Task: estimate the r2SCAN ΔSCF on r2SCAN+rVV10 geometries result for a surface Hf atom (bonded to 6 O, and to N of the adsorbate; 1.5 Å below the adsorbate-free surface's top heavy atom) beside intact adsorbed SiMe3(NHSiMe3) on hydroxylated monoclinic HfO2(-111), with 2.3 terminal OH and 2.3 bridging OH per nm² (coverage 0.76 per nm²) (remark: its lab check passed, but had no case like this; less sure for a transition metal in a compound).
Answer: E_B(Hf 4f7/2) − E_B(substrate Hf 4f7/2) 0.14 eV, initial-state part of BE(Hf 4f7/2) − BE(substrate Hf 4f7/2) 0.12 eV and Hf 4f7/2 core-level shift from the substrate line (final-state part only) 0.02 eV